PET-OMat-S (machine-learned potential) run on tetragonal Cr8Ni (I4/mmm) finished: lowest q = 0 optical phonon frequency ν_opt (minus sign if imaginary) = 104.3 cm-1
PET-OMAD-S (machine-learned potential) run on monoclinic ordered InGaS0.5Te2.5 (Cm) finished: lowest q = 0 optical phonon frequency ν_opt (minus sign if imaginary) = 21.34 cm-1
r2SCAN meta-GGA run on trigonal Cd3Hg2ZnTe6 (P3m1) finished: lowest q = 0 optical phonon frequency ν_opt (minus sign if imaginary) = 17.66 cm-1
MACE-MPA-0 (machine-learned potential) run on tetragonal TiNi4Sn3 (I4/mmm) finished: lowest q = 0 optical phonon frequency ν_opt (minus sign if imaginary) = -76.67 cm-1
DFT (PBEsol) run on tetragonal FeCu (P4/mmm) finished: lowest q = 0 optical phonon frequency ν_opt (minus sign if imaginary) = 191.1 cm-1
DFT (PBEsol) run on hexagonal Ti2FeN (P6_3/mmc) finished: lowest q = 0 optical phonon frequency ν_opt (minus sign if imaginary) = 44.40 cm-1
MACE-MPA-0 (machine-learned potential) run on monoclinic MgTa5O12 (C2) (remark: doubtful: it relaxed to a cell whose proportions differ from the given one's by over 8%) finished: lowest q = 0 optical phonon frequency ν_opt (minus sign if imaginary) = -53.41 cm-1
PET-MAD-S 1.6 (machine-learned potential) run on monoclinic Ba2SnIn (Cm) finished: lowest q = 0 optical phonon frequency ν_opt (minus sign if imaginary) = 60.10 cm-1
DFT (PBEsol) run on Sc4PSe3 (I4/mmm) finished: lowest q = 0 optical phonon frequency ν_opt (minus sign if imaginary) = 90.90 cm-1
MACE-MPA-0 (machine-learned potential) run on tetragonal TaSiNi12Ga2 (I4/mmm) finished: lowest q = 0 optical phonon frequency ν_opt (minus sign if imaginary) = 109.9 cm-1
r2SCAN+D3(BJ) run on C4H10N2O4 (P212121) finished: lowest q = 0 optical phonon frequency ν_opt (minus sign if imaginary) = 51.97 cm-1
WC run on tetragonal CsHBr2 (I4/mcm) finished: lowest q = 0 optical phonon frequency ν_opt (minus sign if imaginary) = 24.72 cm-1
MACE-MPA-0 (machine-learned potential) run on orthorhombic Ti6CrNi5 (Cmmm) finished: lowest q = 0 optical phonon frequency ν_opt (minus sign if imaginary) = 35.21 cm-1
PET-MAD-S 1.6 (machine-learned potential) run on rhombohedral Nb3MoC4 (R-3m) finished: lowest q = 0 optical phonon frequency ν_opt (minus sign if imaginary) = 42.16 cm-1
DFT (PBEsol) run on FeP2S4 (C2/m) finished: lowest q = 0 optical phonon frequency ν_opt (minus sign if imaginary) = 52.10 cm-1
PET-OMAD-S (machine-learned potential) run on NaCuI6 (P-1) finished: lowest q = 0 optical phonon frequency ν_opt (minus sign if imaginary) = 21.63 cm-1
SevenNet-l3i5 (machine-learned potential) run on tetragonal UFe2Si2 (I4/mmm) finished: lowest q = 0 optical phonon frequency ν_opt (minus sign if imaginary) = 91.75 cm-1
Stillinger-Weber (force field) run on monoclinic Cd6S2Se3Te (Cm) finished: lowest q = 0 optical phonon frequency ν_opt (minus sign if imaginary) = 63.43 cm-1
MACE-MPA-0 (machine-learned potential) run on cubic MoMn3Te4 (P-43m) finished: lowest q = 0 optical phonon frequency ν_opt (minus sign if imaginary) = -46.06 cm-1
DFT (PBEsol) run on hexagonal Ba2AgNiSb2 (P-6m2) finished: lowest q = 0 optical phonon frequency ν_opt (minus sign if imaginary) = 52.40 cm-1
MACE-MPA-0 (machine-learned potential) run on monoclinic Co3Cu3Sn2 (Pm) (remark: doubtful: it relaxed to a cell whose proportions differ from the given one's by over 8%) finished: lowest q = 0 optical phonon frequency ν_opt (minus sign if imaginary) = 44.17 cm-1
r2SCAN+D3(BJ) run on CClN (Pmmn), at 1.5 GPa finished: lowest q = 0 optical phonon frequency ν_opt (minus sign if imaginary) = 84.71 cm-1
DFT (PBEsol) run on cubic TiMnIrGe (F-43m) finished: lowest q = 0 optical phonon frequency ν_opt (minus sign if imaginary) = 201.6 cm-1
PET-OMat-S (machine-learned potential) run on tetragonal In2GeTe (I-42d) finished: lowest q = 0 optical phonon frequency ν_opt (minus sign if imaginary) = 40.58 cm-1